Crystal & Case & Functional & Remark & Isotropic ⁹¹Zr hyperfine coupling a [MHz] \\
\hline
monoclinic zirconium oxide & Co incorporated on the Zr sublattice (Co$_{\mathrm{Zr}}$), charge -2, spin 3/2, about C1 symmetry, nucleus: Zr with 7 O at 1.97 to 2.34 Å, 3.85 Å from the atom with the most spin & PBEsol on HSE06 geometries & hardly checked against measurements for such a metal; the isotropic part is numerically unsure by about 3 MHz; the isotropic part lacks core polarization & -3.53 \\